Computed values

1. SrNi2(PO4)2 in R-3: r2SCAN+U dNN(P–O) 1.51 Å, dNN(Ni–O) 2.05 Å, dNN(Sr–O) 2.79 Å
2. Co4Zn9 in I-43m: r2SCAN meta-GGA nearest-neighbour spacing d(Co–Co) 2.38 Å, dNN(Co–Zn) 2.49 Å, nearest-neighbour spacing d(Zn–Zn) 2.55 Å
3. Ba3Ga2Si2 in Immm: r2SCAN meta-GGA nearest-neighbour spacing d(Ga–Ga) 2.49 Å, dNN(Ga–Si) 2.53 Å, dNN(Ba–Si) 3.47 Å, dNN(Ba–Ga) 3.48 Å
4. La3YNi4 in Pmm2: r2SCAN meta-GGA nearest-neighbour spacing d(Ni–Ni) 2.63 Å, dNN(Y–Ni) 2.85 Å, dNN(La–Ni) 2.90 Å
5. ZrVTe4 in P2/m: r2SCAN+rVV10 dNN(V–Te) 2.75 Å, dNN(Zr–Te) 2.87 Å
6. TlHoTe2 in R-3m: r2SCAN+rVV10 dNN(Ho–Te) 3.07 Å, dNN(Tl–Te) 3.43 Å
7. Cs2YUSe4 in P2/m: r2SCAN+rVV10 dNN(Y–Se) 2.89 Å, dNN(U–Se) 2.96 Å, dNN(Cs–Se) 3.56 Å
8. La2Ni4RhSb3 in P-4m2: r2SCAN meta-GGA dNN(Ni–Sb) 2.51 Å, dNN(Ni–Rh) 2.53 Å, dNN(La–Ni) 3.28 Å
9. Cs2KFe(CN)6 in P2_1/c: r2SCAN meta-GGA dNN(C–N) 1.16 Å, dNN(Fe–C) 1.91 Å, dNN(K–N) 2.81 Å, dNN(Cs–N) 3.24 Å
10. Au5Zn in Cmmm: r2SCAN meta-GGA dNN(Au–Zn) 2.77 Å, nearest-neighbour spacing d(Au–Au) 2.84 Å
11. Zr3Ir4 in R-3: r2SCAN meta-GGA dNN(Zr–Ir) 2.68 Å, nearest-neighbour spacing d(Ir–Ir) 2.79 Å
12. V5W2Ir in I4/mmm: r2SCAN meta-GGA dNN(V–Ir) 2.62 Å, nearest-neighbour spacing d(V–V) 2.62 Å, dNN(V–W) 2.62 Å
13. Ba2PmPaS6 in P2_1/c: r2SCAN+rVV10 dNN(Pa–S) 2.62 Å, dNN(Pm–S) 2.77 Å, dNN(Ba–S) 3.14 Å
14. ScAuZn2 in F-43m: r2SCAN meta-GGA dNN(Au–Zn) 2.78 Å, dNN(Sc–Au) 2.78 Å, dNN(Sc–Zn) 2.78 Å
15. RbCeAuS3 in Cmcm: r2SCAN+rVV10 dNN(Au–S) 2.42 Å, dNN(Ce–S) 2.75 Å, dNN(Rb–S) 3.31 Å
16. TlMnAcBr6 in P-31c: r2SCAN+U+rVV10 dNN(Mn–Br) 2.71 Å, dNN(Ac–Br) 3.04 Å, dNN(Tl–Br) 3.26 Å
17. AgVI4 in C2/m: r2SCAN+U+rVV10 dNN(V–I) 2.81 Å, dNN(Ag–I) 2.89 Å
18. Fe2(PO4)3 in R-3c: r2SCAN+U dNN(P–O) 1.52 Å, dNN(Fe–O) 1.98 Å
19. NiMnSe2 in P-4m2: r2SCAN+rVV10 dNN(Mn–Se) 2.42 Å, dNN(Ni–Se) 2.42 Å
20. La2TiRh4As3 in P-4m2: r2SCAN meta-GGA dNN(Rh–As) 2.48 Å, dNN(Ti–Rh) 2.52 Å, dNN(La–As) 3.16 Å
21. Ni3Zn2Sn2 in R3m: r2SCAN meta-GGA dNN(Ni–Sn) 2.52 Å, dNN(Ni–Zn) 2.53 Å
22. Ba8In2Bi in C2/m: r2SCAN meta-GGA dNN(Ba–In) 3.52 Å, dNN(Ba–Bi) 3.65 Å
23. Y5Ni2Pt in I4/mcm: r2SCAN meta-GGA nearest-neighbour spacing d(Ni–Ni) 2.35 Å, dNN(Y–Ni) 2.83 Å, dNN(Y–Pt) 3.04 Å
24. Sc4P2SeS in I-4m2: r2SCAN meta-GGA dNN(Sc–P) 2.56 Å, dNN(Sc–S) 2.66 Å, dNN(Sc–Se) 2.66 Å
25. Sm7VO4Se8 in Pbam: r2SCAN meta-GGA dNN(V–O) 1.94 Å, dNN(Sm–O) 2.32 Å, dNN(V–Se) 2.66 Å, dNN(Sm–Se) 2.86 Å
26. Y4Fe4In in C2/m: r2SCAN meta-GGA nearest-neighbour spacing d(Fe–Fe) 2.32 Å, dNN(Fe–In) 2.72 Å, dNN(Y–Fe) 2.99 Å
27. CaFeV(P2O7)2 in P1: r2SCAN+U dNN(P–O) 1.49 Å, dNN(Fe–O) 1.93 Å, dNN(V–O) 1.96 Å, dNN(Ca–O) 2.30 Å
28. HoNi4As2 in P4_2/mnm: r2SCAN meta-GGA dNN(Ni–As) 2.37 Å, dNN(Ho–As) 2.86 Å
29. Zr3CoAl2C in Fd-3m: r2SCAN meta-GGA dNN(Zr–C) 2.32 Å, dNN(Co–Al) 2.58 Å
30. Sr2NiPaO6 in C2/m: r2SCAN+U dNN(Ni–O) 1.90 Å, dNN(Pa–O) 2.10 Å, dNN(Sr–O) 2.53 Å
31. IBr in Cmcm: r2SCAN+rVV10 dNN(I–Br) 2.72 Å
32. Y4Ag2AuGa in R-3m: r2SCAN meta-GGA dNN(Y–Ag) 3.09 Å, dNN(Y–Au) 3.11 Å, dNN(Y–Ga) 3.12 Å